Calculated properties

Q: What does PBEsol give for a (10-10)-oriented surface of Co3RuLa2 in P63/mmc (4.4 Å film)?
A: The ⟨d_NN⟩ is 2.516 angstrom, the film thickness measured between the outermost atomic centers is 3.469 angstrom and the minimum nearest-neighbour distance is 2.253 angstrom.

Task: estimate the PBEsol result for SnS2 (tin disulfide) in I-42d.
Answer: V/N 27.5 Å³/atom

Q: What does r2SCAN give for Nb substituting for Hf in HfNiP in Pnma (1 in 8)?
A: The substitutional energy is 0.61 eV.

Q: What does PBEsol give for CuMgAs in P63mc?
A: The heat of formation is -0.34 eV atom⁻¹.